First-principles data

PBEsol on HSE06 geometries run on diamond cubic silicon, Pd on a lattice site (Pd_{Si}), charge -1, spin 1/2, about C1 symmetry, nucleus: Si with 4 Si at 2.35 to 2.36 Å, 6.0 Å from the atom with the most spin (remark: not the lowest state that a search found; the ground state is unsure; the isotropic part lacks core polarization) finished: isotropic ²⁹Si hyperfine coupling a = -39.7 MHz, axial ²⁹Si hyperfine coupling b (A∥ = a + 2b) = -2.94 MHz